DFT results

According to PBEsol, monoclinic Na2In2S3Te (space group C2) has a harmonic mean of the directional hole effective masses of 0.557 m_e, a modulus of rigidity (Hill average) of 7.80 GPa, a Young's modulus E in the Hill approximation of 21.20 GPa, a ν_VRH of 0.359 and an isotropic aggregate VP of 3.112 km/s.